At the r2SCAN level, the zirconium tin selenide ZrSnSe₄ [No. 31] (remark: doubtful: it includes the strain energy of another functional's geometry) shows an energy of formation of -0.94 eV/atom.
According to r2SCAN, the barium zirconium oxide Ba₂Zr₃O₈ [No. 12] has an energy of formation of -3.54 eV/atom.
At the SCAN level, La2Y4Sn3N2 [I-4m2] (remark: doubtful: it includes the strain energy of another functional's geometry) shows an energy of formation of -1.18 eV/atom.
At the PET-OMat-S (machine-learned potential) level, the ruthenium iron iridium silicide RuFeIrSi [No. 216] shows an energy of formation of -0.33 eV/atom.
At the HSE06 level, U2Ir2Tl [P4/mbm] (remark: doubtful: it includes the strain energy of another functional's geometry) shows an energy of formation of -0.70 eV/atom.
According to SG4, intermetallic Ag₂In₃Sn₂ [No. 12] (remark: doubtful: it includes the strain energy of another functional's geometry) has an energy of formation of 0.01 eV/atom.
According to optPBE-vdW, Pd4Pt4Sn [I4/mmm] has an energy of formation of -0.18 eV/atom.
According to r2SCAN, intermetallic Sc₃Au₃Zn₂Sn [No. 38] has an energy of formation of -0.71 eV/atom.